* SrCuZnAl intermetallic [#160]: r²SCAN permittivity at 633 nm (ε1) -5.5, permittivity at 633 nm (ε2) 7.9
* Mg9InSn2 intermetallic [#123]: r²SCAN permittivity at 633 nm (ε1) -24, permittivity at 633 nm (ε2) 40
* BaScIn2 intermetallic [#123]: r²SCAN permittivity at 633 nm (ε1) -5.0, permittivity at 633 nm (ε2) 20
* La2AgAl2 intermetallic [#12]: r²SCAN permittivity at 633 nm (ε1) -3.9, permittivity at 633 nm (ε2) 21
* manganese iron boride MnFe2B4 [#71]: r²SCAN permittivity at 633 nm (ε1) 4.2, permittivity at 633 nm (ε2) 24
* Ni3AuGa2 intermetallic [#123]: r²SCAN permittivity at 633 nm (ε1) -6.9, permittivity at 633 nm (ε2) 13
* Fe3Ni intermetallic [#123]: r²SCAN permittivity at 633 nm (ε1) -3.0, permittivity at 633 nm (ε2) 18
* lanthanum palladium germanide LaPd2Ge2 [#129]: r²SCAN permittivity at 633 nm (ε1) -3.0, permittivity at 633 nm (ε2) 11
* Ca2Ag3GaSn4 intermetallic [#115]: r²SCAN permittivity at 633 nm (ε1) 0.82, permittivity at 633 nm (ε2) 21
* Rh6PtAl intermetallic [#12]: r²SCAN permittivity at 633 nm (ε1) -29, permittivity at 633 nm (ε2) 32
* YMgCuZn intermetallic [#216]: r²SCAN permittivity at 633 nm (ε1) -4.8, permittivity at 633 nm (ε2) 6.7
* ScCu4Zn4 intermetallic [#139]: r²SCAN permittivity at 633 nm (ε1) -13, permittivity at 633 nm (ε2) 19